Calculated properties

| Formula | Symmetry | System | Functional | Mean distance to the nearest neighbour [Å] | Distance between the film's outermost nuclei [Å] | Shortest distance between two atoms [Å] |
|---|---|---|---|---|---|---|
| cubic TiNbRu2 | Fm-3m, no. 225 | (110) face, thickness t = 6.6 Å | GGA-PBE | 2.647 | 4.517 | 2.579 |
| orthorhombic CoNi2Si6 | Immm, no. 71 | (001) face, thickness t = 17.0 Å | GGA-PBEsol | 2.300 | 15.16 | 2.250 |
| rhombohedral indium oxide | - | (0001) face, thickness t = 4.8 Å | r²SCAN | 2.026 | 3.180 | 1.994 |
| rhombohedral HgCdSTe | R3m, no. 160 | (11-20) face, thickness t = 8.9 Å | r²SCAN | 2.588 | 7.671 | 2.505 |
| h-BN-type magnesium oxide | - | (0001) face, thickness t = 12.7 Å | GGA-PBE | 2.034 | 10.66 | 2.034 |
| cubic gold | Im-3m, no. 229 | (111) face, thickness t = 3.7 Å | GGA-PBEsol | 2.678 | 2.622 | 2.622 |
| CdZnO2 | R3m | (11-20) surface, 10.1 Å film | GGA-PBEsol | 1.977 | 8.922 | 1.857 |
| fcc platinum | - | (001) face, thickness t = 5.9 Å | GGA-PBEsol | 2.727 | 3.796 | 2.727 |